First-principles data

With DFT-LDA, we obtain for an antiparallel bilayer of PtSe2 in AbC CbA stacking (sites lettered from the bottom, anions in capitals) (remark: not checked against measurements) a ΔE vs. AbC AcB stacking of 141.79 meV per unit cell and an interlayer spacing d (between the facing atomic planes) of 3.707 Å.